crystal; symmetry; method; E_ads of CO (HSE06) [eV]
monoclinic ClI3Pt2 (100) surface; P21/c; the study of adsorption in HSE06 (starting from r²SCAN+rVV10's structures); -0.15